Computed values

| formula | space group | theory | E_form [eV atom⁻¹] |
|---|---|---|---|
| orthorhombic ScB₃C₃ | #25 | r2SCAN | -0.3 |